crystal & space group & method & computed energy gap [eV] \\
\hline
CdCu2O3 & Pmmn & PBEsol+DMFT & 1.81 \\